Simulation summary

| Crystal | Space group | Case | Theory | Remark | Result |
|---|---|---|---|---|---|
| V4Mo5 | C2/m | neutral V vacancy (site 1 of 2), 36-atom cell, V-rich | DFT (r2SCAN) | - | formation energy 3.8 eV |
| platinum monoboride (100) | I4/mmm | film 5.7 angstroms in thickness | HISS+SOC | doubtful | mean density of states in a window of roughly ±0.2 eV centred on EF 0.148 states/eV per atom |
| BiInMg14 | P4/mmm | neutral Bi-on-Mg antisite (site 3 of 5), simulation box of 32 atoms | DFT (r2SCAN) | - | mean outward relaxation of the nearest neighbours around the defect 0.061 Å; maximum host-atom displacement Δr_max 0.189 Å |
| MgRb2HF3 | Immm | - | DFT-PBEsol | - | electron effective mass 0.70 m_0 |
| MgMn2Rh3 | P4/mmm | (101) surface, 11.4 Å film | DFT (r2SCAN) | - | surface energy γ 2.0 J/m2 |
| MoW2S6 | P1 | Cl dopant on a S site (site 5 of 6), substitution level 1/24 | M06-SX | doubtful | calculated largest eigenvalue gap in the neighborhood of the Fermi level 1.099 eV |
| BiSrNa (10-10) | P-62m | film 14.4 angstroms in thickness | DFT (r2SCAN) | - | electron affinity (EA) 2.4 eV |
| In3Au4Pd2 | - | (001) thin film, slab thickness of about 8 Å, indexed in the ordered cell, In atoms nearest the surface replaced with Ga | DFT-PBEsol | - | mean distance to the closest neighbouring atom 2.665 Å; z_max − z_min of the atomic positions 6.908 Å; minimum distance d_min from a substitution site to any atom in the rest of the slab 2.529 Å |
| AlGaCu2Te4 | I-42m | neutral Al monovacancy, 32-atom supercell, referenced to the pure elements | DFT-PBEsol | doubtful | formation energy 1.7 eV |
| TaMoVO6 (100) | P-42_1m | film 9.5 angstroms in thickness | WC | - | E_vac − EF 4.8 eV |
| SnMgRbCs | Amm2 | P dopant on a Sn site (site 1 of 2), substitution level 1/8 | TM | doubtful: it includes the strain energy of another functional's geometry | ΔE_sub -0.4 eV |
| Cr2Y2C3 | C2/m | B dopant on a C site (3-fold site), substitution level 1/12 | DFT (LDA) | - | mean density of states in a window of roughly ±0.4 eV centred on EF 0.625 states/eV per atom |
| Zr2AlSi2 | - | (100) film, about 8 Å thick (on the ordered crystal's own axes), with In for the outermost Al | MS-PBEl | - | E_vac − EF 4.1 eV |
| MnCaF6 (010) | C2/m | film 8.6 angstroms in thickness | r2SCAN+rVV10 | - | electron affinity (EA) 6.1 eV |
| Sn2CdPb3Se6 | P1 | Li dopant on a Pb site (site 1 of 3), substitution level 1/6 | rev-vdW-DF2 | - | calculated largest eigenvalue gap in the neighborhood of the Fermi level 0.446 eV; calculated HOMO-LUMO gap 0.000 eV |
| Ru | R-3m | (11-20) surface, 6.7 Å film | DFT (LDA) | doubtful: it includes the strain energy of another functional's geometry | surface energy γ 3.8 J/m2 |
| Ni3PtSi4 | P2_1/m | - | DFT (r2SCAN) | - | cell parameter a 5.240 Å; lattice parameter b 3.401 Å; cell parameter along the c axis 11.42 Å; calculated density 7.891 g/cm3; mean distance to the closest neighbouring atom 2.300 Å; angle β between the conventional lattice vectors a and c 90.23 deg |
| TaPd2 | Immm | Sn substituting for Ta, 1 in 9 | DFT (r2SCAN) | - | cell parameter a 2.970 Å; lattice parameter b 3.739 Å; cell parameter along the c axis 8.484 Å; avg. dopant–NN distance (12 neighbors) 2.844 Å; relative change in volume per atom 1.073 % |
| Ni2PdCo3 (11-20) | P-6m2 | film 7.6 angstroms in thickness | r2SCAN+rVV10 | - | mean density of states in a window of roughly ±0.2 eV centred on EF 0.940 states/eV per atom; spin polarization P close to the Fermi level -66.81 %; largest local magnetic moment (spin contribution) 2.197 Bohr magnetons |
| AlGa2CrO6 | R3 | - | r2SCAN+rVV10 | - | largest local magnetic moment (spin contribution) 2.555 Bohr magnetons |
| Ba2CuN2 | I4/mmm | (100) surface, 8.0 Å film | DFT (r2SCAN) | - | E_vac − EF 1.7 eV |
| Ti5Si (100) | Cmmm | film 9.8 angstroms in thickness | DFT (LDA) | - | mean density of states in a window of roughly ±0.2 eV centred on EF 1.391 states/eV per atom |
| β-silver gallium oxide | - | Zn dopant on a Ga site, substitution level 1/8 | DFT-PBEsol | doubtful | ΔE_sub 2.3 eV |
| AlZn4Ca2Ge3 | P-4m2 | Cd dopant on a Zn site (site 3 of 3), substitution level 1/16 | hybrid DFT (HSE06) | - | ΔE_sub 0.5 eV |